DFT results

When an F atom (bonded to C; one of 6 alike) of intact adsorbed hexafluoroacetylacetone (enol) on bare Cu(111) (coverage 1.14 per nm²) is calculated with PBEsol ΔSCF on r2SCAN+rVV10 geometries (remark: not checked against measurements), the core-level F 1s binding-energy shift (relative to F bonded to C in gaseous Hhfac, 1.34 Å from its heavy neighbour, after adding the adsorbate-free surface's work function) is -2.40 eV.